Calculated properties

HSE06 predicts that Sn4B2O11 (P2) has a computed E_g^dir of 3.38 eV and a computed E_gap with SO coupling of 3.28 eV.